Simulation summary

Compound	Space group	Functional	Result	experiment
ordered Bi2Se0.5S2.5	C2/m	r²SCAN+rVV10	calculated minimum direct energy gap 0.84 eV; calculated SOC-corrected band gap 0.24 eV	-
Gd2ZrO5	Cmcm	DFT-r2SCAN	calculated minimum direct energy gap 4.47 eV	-
Cu2Al2SeS3	C2	DFT-r2SCAN	calculated minimum direct energy gap 2.02 eV	-
carlfriesite (CaTe3O8)	-	DFT-r2SCAN	calculated minimum direct energy gap 3.00 eV; calculated SOC-corrected band gap 2.88 eV	-
CdInICl2	P2_1/m	r²SCAN+rVV10	calculated minimum direct energy gap 2.65 eV; calculated SOC-corrected band gap 2.34 eV	-
Bi2NiMnO6	C2/c	r²SCAN+U	calculated minimum direct energy gap 1.39 eV; calculated SOC-corrected band gap 1.27 eV	-
andalusite (Al2SiO5)	-	DFT-r2SCAN	calculated minimum direct energy gap 5.67 eV	band gap 9.2 eV (andalusite, 300 K, normal-incidence specular reflectance)
AgHg2AlSe4	I-42m	r²SCAN+rVV10	calculated minimum direct energy gap 0.43 eV; calculated SOC-corrected band gap 0.37 eV	-